tetragonal TlS (I4/mcm); r²SCAN+rVV10; crystal density: 7.61 g/cm^3; decomposition energy (negative if stable): -1 meV atom⁻¹; E_coh: 3.04 eV/atom [experiment: density = 7.62 g/cm³ (tetragonal)]
Rb3Au3PbTe (R3m); r²SCAN+rVV10; bulk modulus B: 21 GPa
FFe2GeO4 (C2/c, #15); r²SCAN+U; enthalpy of formation: -1.85 eV/atom
AgBi2KS4 (Cmc21, #36); r²SCAN+D3; net spin moment: 0.00 μ_B/atom
Cs2CaSiTe4 (I-42m); r²SCAN+rVV10; enthalpy of formation: -1.06 eV/atom
double perovskite Ba2CaO6Re (I4/m, #87); DFT-PBE; largest atomic magnetic moment: 0.27 Bohr magnetons; μ0M: 0.00 T; absolute spin polarisation at the Fermi level: 0.0 %; E(lowest non-FM order) − E(FM): -1 meV per magnetic atom
Ta6RhSn (Pm-3); DFT-PBE; enthalpy of formation: -0.12 eV/atom
Li2SmErTe4 (R-3m); optB86b-vdW; enthalpy of formation: -1.31 eV/atom
YBi3 (P63/mmc); DFT (r2SCAN); volume per atom: 30.3 Å³ per atom
Co2Na3O6 (Fdd2, #43); DFT (r2SCAN) (remark: the magnetic order is undecided); net spin moment: 0.27 μ_B/atom
Li2O4ScY (I-4m2, #119); PBEsol, harmonic; lowest Γ-point optical phonon frequency (PBEsol, negative if imaginary): 52 cm-1; highest Γ-point phonon frequency without LO-TO splitting (PBEsol): 551 cm-1; minimum phonon wavenumber over wave vectors that double the unit cell (DFT-PBEsol, negative when imaginary): -33 cm-1; PBEsol frequency of the most unstable phonon mode (negative, or 0 if no mode is unstable): -47 cm-1; PBEsol highest phonon frequency ω_max: 718 cm-1
NaSn2Tl (C2221, #20); DFT (r2SCAN); enthalpy of formation: -0.10 eV/atom